First-principles data

[r²SCAN+rVV10 on rescaled rev-vdW-DF2 geometries] interstitial fluorine just below the Si/Ti-terminated (0001) surface of Ti5Si3, 2.1 F atoms/nm², lowest-energy site 2.15–4.3 Å below the surface (remark: the same calculation in rev-vdW-DF2 missed its lab check on pure metals; the slab may have a lower magnetic state; reference state: not fully relaxed): relative energy (on-surface fluorine taken as zero) = 1.18 eV
[rev-vdW-DF2] interstitial F in the Pt(111) subsurface, F coverage 4.2 atoms/nm² (2 per cell), most weakly bound atom at its most stable subsurface site within 2.15 Å of the surface, the rest staying adsorbed (remark: this method missed its lab check on pure metals; metastable, as a structure with a displaced host atom lies lower): relative energy (on-surface fluorine taken as zero) = 2.65 eV
[BEEF-vdW on rescaled rev-vdW-DF2 geometries] subsurface F interstitial in Al-terminated γ-TiAl(110), indices of the four-atom cell, the most weakly bound atom of an adsorbed layer of 4.4 F atoms/nm² (3 per cell), with the others left on the surface, most stable site up to 2.15 Å deep (remark: the same calculation in rev-vdW-DF2 missed its lab check on pure metals): relative energy (on-surface fluorine taken as zero) = 2.60 eV
[BEEF-vdW on rescaled rev-vdW-DF2 geometries] subsurface F_i in NiAl(100) (Al termination), F coverage 10.6 atoms/nm² (7 per cell), most weakly bound atom at its most stable site 2.15–4.3 Å below the surface, the rest staying adsorbed (remark: the same calculation in rev-vdW-DF2 missed its lab check on pure metals; reference state: metastable, as a structure with a displaced host atom lies lower): relative energy (on-surface fluorine taken as zero) = 4.36 eV
[r²SCAN+rVV10 on rescaled rev-vdW-DF2 geometries] C49-TiSi2(021), Si termination, with F in a subsurface interstitial site, axes a < c < b, the most weakly bound atom of an adsorbed layer of 4.9 F atoms/nm² (4 per cell), with the others left on the surface, most stable site 2.37 to 4.73 Å deep (remark: the same calculation in rev-vdW-DF2 missed its lab check on pure metals; the real surface would probably be partly covered by its own adatoms): relative energy (on-surface fluorine taken as zero) = 4.19 eV
[r²SCAN+rVV10 on rescaled rev-vdW-DF2 geometries] Ru/Si-terminated CsCl-type RuSi(110) slab with F in a subsurface interstitial position, F coverage 9.6 atoms/nm² (7 per cell), most weakly bound atom at its most stable site 2.15–4.3 Å below the surface, the rest staying adsorbed (remark: the same calculation in rev-vdW-DF2 missed its lab check on pure metals; reference state: metastable, as a structure with another adatom moved lies lower): relative energy (on-surface fluorine taken as zero) = 3.91 eV